{"compound": "ordered Hf0.5Zr1.5Rh", "space_group": "P4mm", "method": "r²SCAN", "Hf 5d partial density of states at the Fermi level per eV per Hf atom": 0.57, "Zr 4d partial density of states at the Fermi level per eV per Zr atom": 0.60, "Rh 4d partial density of states at the Fermi level per eV per Rh atom": 0.57}
{"compound": "Y6SiP2Te3", "space_group": "C2/m", "method": "r²SCAN+rVV10", "(ρλ)_max (worst transport axis) [×10⁻¹⁶ Ω m²]": 43.6}
{"compound": "C6H14N4O8S2", "space_group": "Cc", "method": "r²SCAN+rVV10", "computed smallest direct gap [eV]": 3.81}
{"compound": "Mg2NiO3", "space_group": "C2/m", "method": "r²SCAN+U shifted to the HSE06 gap", "n(0)": 1.82, "electronic dielectric constant": 3.30, "refractive index at 589 nm": 1.84, "optical anisotropy Δn in the long-wavelength limit": 0.004, "Δn at 589 nm": 0.005, "Abbe number": 48}
{"compound": "Hf2Rh2In", "space_group": "P4/mbm", "method": "r²SCAN", "In-site V_zz [×10²¹ V/m²]": 8.36, "In quadrupolar asymmetry parameter η_Q": 0.00, "absolute value of the nuclear quadrupole coupling constant of indium [MHz]": 156, "highest In NQR frequency [MHz]": 26.0}
{"compound": "CaAgZn", "space_group": "Ima2", "method": "r²SCAN", "volume-specific absorption cross-section σ_abs/V of a small sphere in H₂O (400–700 nm) [μm²/μm³]": 26, "volume-specific absorption cross-section σ_abs/V of a small sphere in H₂O (700–1350 nm) [μm²/μm³]": 4.4}
{"compound": "RbS2IO8", "space_group": "C2/m", "method": "r²SCAN", "computed smallest direct gap [eV]": 3.17, "computed band-gap energy (incl. SOC) [eV]": 3.09}
{"compound": "Sr4N2HBr", "space_group": "R-3m", "method": "r²SCAN", "nearest-neighbour Sr–N distance [angstrom]": 2.61, "nearest-neighbour Sr–H distance [angstrom]": 2.86, "nearest-neighbour Sr–Br distance [angstrom]": 3.25}
{"compound": "C4H10Cl2N2NiO2", "space_group": "P2_1/c", "method": "HSE", "computed band gap [eV]": 5.15}
{"compound": "Sc3TiAs4", "space_group": "Cmmm", "method": "r²SCAN", "Ti-site V_zz [×10²¹ V/m²]": 0.65, "Ti quadrupolar asymmetry parameter η_Q": 0.13, "absolute value of the nuclear quadrupole coupling constant of titanium [MHz]": 3.88, "highest Ti NQR frequency [MHz]": 0.831}
{"compound": "Cs4ScNp3S8", "space_group": "R-3m", "method": "r²SCAN+rVV10", "depth of the other spin channel's band edge below the valence band maximum [eV]": 2.17, "onset of opposite-spin states above the bottom of the conduction band [eV]": 0.28}
{"compound": "Hf6ZnAl", "space_group": "P4/mmm", "method": "r²SCAN", "bare intraband plasma frequency ħω_p [eV]": 3.13, "ħω of the lowest plasmon [eV]": 17.11, "localized surface plasmon resonance quality factor −ε_1/ε_2 at 633 nm": 0.02, "solar absorptance of an opaque sample [%]": 38, "luminous transmittance T_lum for a 10 nm thin film [%]": 18, "width of the energy range where the principal components of Re ε differ in sign [eV]": 0.00}
{"compound": "ZrH2S", "space_group": "R3m", "method": "r²SCAN", "Zr-site V_zz [×10²¹ V/m²]": 1.09, "Zr quadrupolar asymmetry parameter η_Q": 0.00, "absolute value of the nuclear quadrupole coupling constant of zirconium [MHz]": 4.62, "highest Zr NQR frequency [MHz]": 1.39, "S-site V_zz [×10²¹ V/m²]": 2.51, "S quadrupolar asymmetry parameter η_Q": 0.00}
{"compound": "Ca2PdAl6", "space_group": "P-3m1", "method": "r²SCAN", "ω_p [eV]": 4.62, "Fermi-surface rms average of v_F [×10⁵ m/s]": 6.41, "ρλ [×10⁻¹⁶ Ω m²]": 15.6, "minimum unscreened plasma frequency [eV]": 4.57, "maximum plasma frequency [eV]": 4.73, "resistivity × MFP along the best axis [×10⁻¹⁶ Ω m²]": 15.1}
{"compound": "CaBiAlO4", "space_group": "Cmcm", "method": "HSE", "computed band gap [eV]": 2.89}
{"compound": "Cs3CaF7", "space_group": "Cm", "method": "r²SCAN", "electron effective mass at 4° from c* [m_0]": 7.9}
{"compound": "ScInBr4", "space_group": "C2/m", "method": "r²SCAN+rVV10", "heat of formation [eV per atom]": -1.50}
{"compound": "Ca2Bi4Sb", "space_group": "I4/mmm", "method": "r²SCAN+rVV10", "color coordinate L*": 89, "colour parameter a*": -1, "CIELAB b*": 14, "CIELAB chroma C*": 14}
{"compound": "Ca3Mg2Cu2Sb4", "space_group": "P-3m1", "method": "r²SCAN with spin–orbit coupling", "VB spin splitting [meV]": 0.00, "spin-splitting coefficient α_VB [eV Å]": 0.00, "spin-orbit-induced spin splitting in the conduction band [meV]": 0.00, "conduction-band spin-splitting constant α [eV Å]": 0.00}
{"compound": "Cs2NaIrF6", "space_group": "R-3m", "method": "r²SCAN", "formation energy relative to the convex hull [meV/atom]": 0.0, "cohesive energy E_c [eV per atom]": 4.02, "mass density [g/cm3]": 5.66, "formation energy E_f calculated with spin–orbit coupling (SOC) [eV per atom]": -2.552}
{"compound": "La2MgPd4P3", "space_group": "P-4m2", "method": "r²SCAN", "volume-specific absorption cross-section σ_abs/V of a small sphere in H₂O (400–700 nm) [μm²/μm³]": 15, "volume-specific absorption cross-section σ_abs/V of a small sphere in H₂O (700–1350 nm) [μm²/μm³]": 7.6}
{"compound": "Y2CoPd", "space_group": "P4/mmm", "method": "r²SCAN", "ε_2 at 0.5 eV excluding the intraband (Drude) term": 18, "ε_2 at 0.75 eV excluding the intraband (Drude) term": 9.4, "ε_2 at 1 eV excluding the intraband (Drude) term": 14, "ε_2 at 1.25 eV excluding the intraband (Drude) term": 16, "ε_2 at 1.5 eV excluding the intraband (Drude) term": 16, "ε_2 at 2 eV excluding the intraband (Drude) term": 16}
{"compound": "K2ErBiTe4", "space_group": "P2/m", "method": "r²SCAN+rVV10", "3p-projected electron count per K site in the occupied bands": 6.0, "normalized first moment of the occupied K 3p projected density of states about the VBM [eV]": -13.60, "5d-projected electron count per Er site in the occupied bands": 1.8, "6s-projected electron count per Bi site in the occupied bands": 2.0, "normalized first moment of the occupied Bi 6s projected density of states about the VBM [eV]": -10.18, "6p-projected electron count per Bi site in the occupied bands": 2.5}
{"compound": "V12CuGe3", "space_group": "Pmmm", "method": "r²SCAN", "nearest-neighbour spacing d(V–V) [angstrom]": 2.30, "nearest-neighbour V–Ge distance [angstrom]": 2.62, "nearest-neighbour V–Cu distance [angstrom]": 2.63}